First-principles data

At the hybrid DFT (HSE06) level, the (11-20) surface of LiLuSTe (P3m1) (12.2 Å film) shows a mean distance to the nearest neighbour of 2.532 Å, a distance between the film's outermost nuclei of 10.98 Å and a shortest distance between two atoms of 2.337 Å.

At the hybrid DFT (HSE06) level, Hg-site Al in magnesium cadmium mercury telluride (Mg2Cd3HgTe6) (P3m1, trigonal) (1-in-4 replacement) shows a theoretical widest gap near the Fermi level of 1.018 eV and a theoretical gap between filled and empty levels of 0.000 eV.

At the DFT (r2SCAN) level, Ca2CrSbO6 (P21/c) shows a formation energy of -2.59 eV per atom.

At the DFT (r2SCAN) level, a nanosheet of GeRhTe3 (R-3, rhombohedral) (number of layers: 3) shows an electron affinity of 4.44 eV.

According to WC, Cl substituting for Te in Cd3ZnSe3Te (R3m) (1 in 4) (remark: doubtful: it includes the strain energy of another functional's geometry) has a substitution energy of 0.00 eV.

According to DFT-PBEsol, the (110) face of cobalt nickel boride (CoNi2B) (Cmcm, orthorhombic) (5.2-Å-thick slab) has a density of states within about 0.2 eV of the Fermi level of 1.014 states/eV per atom, a spin polarisation near the Fermi level of -45.25 % and a largest spin moment on one atom of 1.554 μB.

According to DFT (r2SCAN), a neutral vacant Sr site (14-fold site) in strontium indium germanide (Sr5InGe2) (Fmmm, orthorhombic) (32-site supercell) has a density of states within about 0.4 eV of the Fermi level of 0.797 states/eV per atom.

At the OFR2 level, the (110) surface of HfNbIn (I4mm) (22.6 Å film) (remark: doubtful: it includes the strain energy of another functional's geometry) shows a surface energy of 1.80 J/m².

At the TASK level, the (010) face of barium gallium tin antimonide (BaGaSnSb3) (P21/m, monoclinic) (6.7-Å-thick slab) shows a density of states within about 0.2 eV of the Fermi level of 0.344 states/eV per atom.

At the PET-OMAD-S (machine-learned potential) level, Cs3Ag2Cl3Br2 (I4/mmm, tetragonal) shows a formation energy of -1.36 eV per atom.

According to DFT (r2SCAN), Sr2Ca2Au intermetallic (C2/m, monoclinic) (remark: doubtful: the cell's symmetry or starting geometry may have kept it from a lower structure) has a density of states within about 0.4 eV of the Fermi level of 0.992 states/eV per atom.

According to WC, barium magnesium oxide (BaMgO2) (P3121, trigonal) has a formation energy of -2.75 eV per atom.

According to EV93, a neutral vacant S site (site 3 of 6) in a sheet of TaSn3S6Se2 (36-site supercell) has a density of states within about 0.4 eV of the Fermi level of 0.224 states/eV per atom.

At the SevenNet-0 (machine-learned potential) level, HfZn3Ga3 intermetallic (R-3m, rhombohedral) shows a bulk modulus of 75 GPa.

According to DFT-PBEsol, Sn-site Sb in Ni10Sn3 intermetallic (P63/m, hexagonal) (1-in-6 replacement) has a substitution energy of 0.09 eV.

At the DFT (r2SCAN) level, a neutral Cu-on-Ta antisite in TaRhCu4 (F-43m) (24-atom cell, from the pure elements) shows a formation energy of 1.92 eV.

According to DFT-PBEsol, MgLa3Pt2AuIn2 (Amm2) has a density of states within about 0.4 eV of the Fermi level of 0.642 states/eV per atom.

According to DFT-PBEsol, TiNi3Zn2 intermetallic (P4/mmm, tetragonal) has a lowest optical phonon at the zone centre (negative if imaginary) of 106.0 cm⁻¹.

At the DFT (r2SCAN) level, CaYCu2Ga4 intermetallic (Amm2, orthorhombic) shows a volume of 17.7 Å³ per atom.

At the vdW-DF3-opt2 level, a thin (001)-oriented layer of ordered LaP0.8As0.2 (~11 Å slab cut parallel to {110} of the cubic parent structure, with Sc occupying the outermost La sites) shows a work function of 4.62 eV.

According to BEEF-vdW, the (001) face of titanium molybdenum carbide (Ti3MoC3) (Cmcm, orthorhombic) (6.4-Å-thick slab) has a work function of 4.29 eV.

According to DFT (r2SCAN), ordered Cu2ZnAl0.5Ga1.5 (Pmm2, orthorhombic) has a theoretical band gap of 0.00 eV.

At the DFT (r2SCAN) level, As substituting for P in Mg2Cu3P (P63/mmc) (1 in 6) shows a substitution energy of 0.28 eV.

According to r²SCAN+rVV10, the (001) face of ordered Rb0.5Li0.5Br (Immm, orthorhombic) (7.7-Å-thick slab) has an ionization energy of 6.42 eV.